{"compound": "Al₃O₃N (amorphous)", "system": "one triplet O2 molecule, at one cell's bottleneck, in a ring of 5 Al and 5 O atoms, centred 1.22 Å from the nearest atom of the undisturbed glass, closest contact O to O 1.98 Å", "method": "r2SCAN on r2SCAN+rVV10 geometries", "remark": "not checked against measurements; a learned potential made the glass; bonds of the glass change; the search can miss sites where the gas takes an electron or reacts; for the intact gas, which may also react with the glass; the gas is partly an ion, which semilocal DFT favours; some of the gas's spin passes to the glass; a lower path may be missing", "activation energy for permeation, from the gas phase to the top of the easiest path through the glass [eV]": 5.51, "migration barrier from the lowest-energy site to the highest saddle point on the most favorable path through the glass [eV]": 4.20}
{"compound": "TiSi₂O₆ (amorphous)", "system": "one CO molecule, at one cell's bottleneck, in a ring of 2 Ti, 4 Si and 6 O atoms, centred 1.91 Å from the nearest atom of the undisturbed glass, closest contact O to O 2.55 Å", "method": "rev-vdW-DF2 on r2SCAN+rVV10 geometries", "remark": "not checked against measurements; a learned potential made the glass", "activation energy for permeation, from the gas phase to the top of the easiest path through the glass [eV]": 1.06}